Calculated properties

Task: estimate the vdW-DF-C09 result for barium calcium zinc arsenide (BaCaZnAs2) (Cmc2_1, no. 36) (remark: doubtful: it includes the strain energy of another functional's geometry).
Answer: ΔEf -1.10 eV atom⁻¹

Q: What does MS0 give for chromium phosphide (CrP4) (C2/c, no. 15)?
A: The ΔEf is -0.24 eV atom⁻¹.